{"compound": "YAuSi", "space_group": "P6_3/mmc", "method": "HSEsol", "density of states within about 0.4 eV of the Fermi level [states/eV per atom]": 0.330}
{"compound": "Sr2FeO3F", "space_group": "I4mm", "system": "point defect V_O^0 (next to 1 Fe), 28-atom cell", "method": "r²SCAN", "net spin moment of the cell [μB]": 0.000, "largest spin moment on one atom [μB]": 3.789}
{"compound": "Sr2Pd2Zn3", "space_group": "C2/m", "system": "(010) surface plane, 10.3 Å film", "method": "PBEsol", "density of states within about 0.2 eV of the Fermi level [states/eV per atom]": 0.443}
{"compound": "Sn2Se3S", "system": "2D sheet", "method": "PBEsol", "remark": "doubtful: the cell and its end members may not have kept one structure", "energy of mixing from SnS2 and SnSe2 as such sheets [meV/atom]": 4.496}
{"compound": "MgZn2S3", "space_group": "I-4m2", "system": "point defect S_i^0, 30-atom cell", "method": "PBEsol", "theoretical widest gap near the Fermi level [eV]": 2.418, "theoretical gap between filled and empty levels [eV]": 2.418}
{"compound": "Sn2GeSi9", "space_group": "P1", "system": "In substituting for Sn (next to 2 Ge and 2 Si), 1 in 4", "method": "HSE06", "theoretical gap between filled and empty levels [eV]": 0.000}
{"compound": "Mg2Sc2Pt3", "space_group": "R-3m", "method": "HSE12s", "density of states within about 0.4 eV of the Fermi level [states/eV per atom]": 0.421}
{"compound": "In3P2Sb", "space_group": "Cmc2_1", "system": "(110) surface plane, 8.4 Å film", "method": "r²SCAN", "surface energy [J/m2]": 0.49}